Simulation summary

Task: estimate the r2SCAN+rVV10 result for monoclinic Tl2SnF2Br3Cl (Cm).
Answer: mh* (harmonic average over directions) 0.836 m_e and E_mix (ref. Tl2SnF2Cl4 and Tl2SnF2Br4, both C2/m) 0.086 meV atom⁻¹

Q: What does PBEsol give for monoclinic Sr2Pb4TeSe5 (C2/m)?
A: The mh* (harmonic average over directions) is 0.254 m_e and the E_mix (ref. SrPb2Te3 and SrPb2Se3, both P-3m1) is -2.975 meV atom⁻¹.

Task: estimate the AK13 result for Li4S3OH4 (Pm).
Answer: mh* (harmonic average over directions) 1.654 m_e

Task: estimate the r2SCAN+D3(BJ) result for an isolated sheet of monoclinic Mo2S2SeTe (C2/m) (2 layers).
Answer: mh* (harmonic average over directions) 2.270 m_e